Computed values

Q: What does ωB97M-V/SMD//B3LYP-D4 give for the rupture of the Si–O bond in the SiF2-O moiety of the SiF2O(SiH2O) ring (a cluster mimicking strained SiO2) by H3PO4 in aqueous medium (plus 3 explicit H2O, etchant conc. 1 M, proceeding associatively) (remark: this method missed its lab check; no saddle was found, so a constrained structure stands in for it)?
A: The ΔE‡_el (separated reactants → TS1, Si-O bond formation) is -26.9 kJ mol⁻¹.

Q: What does ωB97M-V/SMD//B3LYP-D4 give for the H3O⁺-assisted cleavage of the Si–N bond of Si(NH2)3-NHSiF3 (a Si3N4 model cluster) by HF in water (3 additional explicit water molecules, 1 M preassociated etchant, associative pathway) (remark: this method missed its lab check; no saddle was found, so a constrained structure stands in for it)?
A: The electronic energy of the first transition state (Si–F bond formation with 2 hydrogen transfers) with respect to the isolated reactants is -88.0 kJ mol⁻¹.

Q: What does ωB97M-V/SMD//B3LYP-D4 give for NH3-assisted aqueous H2O2 oxidation of Si-H in the Si(SiH3)2F-H model cluster of silicon (stepwise oxidation mechanism, with 3 additional explicit waters, etchant as a preformed complex at 1 M) (remark: this method missed its lab check; no saddle was found, so a constrained structure stands in for it)?
A: The E_elec rel. to isolated reactants (TS1, Si-O formation/H transfer) is -17.6 kJ mol⁻¹.

Task: estimate the ωB97M-V/SMD//B3LYP-D4 result for Zr–O bond cleavage in ZrF3-OZr(OH)3 (a cluster model of ZrO2) by HF together with H3O⁺ in aqueous solution (route starting with metal binding of the new group, in 1 M pre-associated etchant with 3 extra explicit solvent waters) (remark: this method missed its lab check; includes the metal's uptake of water; the metal may hold too few waters; forms with a further bridge, which can be much lower, were left out).
Answer: E_elec rel. to isolated reactants (TS1, Zr-F formation/H transfer) -187.3 kJ mol⁻¹, relative electronic energy of the intermediate with the bond uncleaved and a new ligand other than water at the metal center (separated reactants = 0) -262.1 kJ mol⁻¹ and ΔE(TS2, Zr–O cleavage) relative to separated reactants -219.7 kJ mol⁻¹